Calculated properties

Within HSE06, the (100) surface of BaSr2O3 (Immm) (7.4 Å film) is found to have an E$_{vac}$ − E$_{CBM}$ of 0.9 eV.

an AuCl$_{4}$K$_{5}$(010) slab (C2/m) (6.7 Å thick layer) was studied in r2SCAN, where its E$_{vac}$ − E$_{CBM}$ equals 1.2 eV.

Within BEEF-vdW, an isolated sheet of ordered WS$_{1.5}$Te$_{0.5}$ (C2/m) (3L) (remark: doubtful) is found to have an E$_{vac}$ − E$_{CBM}$ of 4.7 eV.

Within HSE03, an Al$_{2}$Se$_{3}$(110) slab (Imm2) (18.1 Å thick layer) is found to have an E$_{vac}$ − E$_{CBM}$ of 3.9 eV.

Within N12-SX, an ordered In$_{0.8}$Al$_{0.2}$As(100) slab (I-4) (14.2 Å thick layer) is found to have an E$_{vac}$ − E$_{CBM}$ of 3.3 eV.

a CdTe(010) slab (Pnma) (9.5 Å thick layer) was studied in r2SCAN, where its E$_{vac}$ − E$_{CBM}$ equals 3.6 eV. When CdTe (zinc blende, F-43m) is measured, the electron affinity is 4.28 eV (300 K).

an AgLaPb(11-20) slab (P6$_{3}$mc) (4.9 Å thick layer) was studied in LDA, where its E$_{vac}$ − E$_{CBM}$ equals 4.1 eV.

An isolated sheet of GeI$_{6}$Mn$_{2}$ (P-31m) (layer number N = 1) was studied in LDA (remark: not the ground state), where its E$_{vac}$ − E$_{CBM}$ equals 3.9 eV.

Within SCAN+rVV10, a CuMgP(11-20) slab (P6$_{3}$mc) (11.8 Å thick layer) is found to have an E$_{vac}$ − E$_{CBM}$ of 3.0 eV.

Within PBEsol, a PtTeY$_{2}$(11-20) slab (R-3m) (6.1 Å thick layer) is found to have an E$_{vac}$ − E$_{CBM}$ of 3.0 eV.

Within r2SCAN, a Lu$_{2}$O$_{5}$Ti(001) slab (Cmcm) (15.4 Å thick layer) is found to have an E$_{vac}$ − E$_{CBM}$ of 1.1 eV.

The (11-20) surface of Pb3Sn2Se2Te3 (R3m) (6.6 Å film) was studied in HSE06, where its E$_{vac}$ − E$_{CBM}$ equals 3.8 eV.

Within r2SCAN, a double perovskite Ba$_{2}$NbO$_{6}$Y(110) slab (11.9 Å thick layer) is found to have an E$_{vac}$ − E$_{CBM}$ of 2.5 eV.

The (11-20) surface of In3GaPAs3 (P3m1) (8.4 Å film) was studied in PBEsol, where its E$_{vac}$ − E$_{CBM}$ equals 3.9 eV.

Within WC, an AsK(001) slab (P2$_{1}$2$_{1}$2$_{1}$) (5.8 Å thick layer) is found to have an E$_{vac}$ − E$_{CBM}$ of 0.5 eV.

a Cd$_{2}$GeSe$_{4}$(101) slab (I-42m) (21.0 Å thick layer) was studied in PBEsol, where its E$_{vac}$ − E$_{CBM}$ equals 4.5 eV.